Simulation summary

| Crystal | Method | Remark | Formation energy relative to CH₄(g) and H₂(g) [eV] |
|---|---|---|---|
| cyclo[C(C(CH)(CH₃))CHCHC(CH₃)CHCH] adsorbate on the (101̄1) surface of ruthenium | optB88-vdW//rev-vdW-DF2 | the same calculation in rev-vdW-DF2 missed its lab check | 6.37 |